## TaW5Nb2 [#139]
r²SCAN results
phonon-limited resistivity at 300 K: 4.0 μΩ cm

## face-centered cubic Pt
r²SCAN results
phonon-limited resistivity at 300 K: 10.1 μΩ cm
measured: resistivity = 11 μΩ cm (bulk)

## IrNiCuAl3 [#99]
r²SCAN results
phonon-limited resistivity at 300 K: 9.8 μΩ cm

## Mg6In2N [#123]
PBEsol results
phonon-limited resistivity at 300 K: 13.2 μΩ cm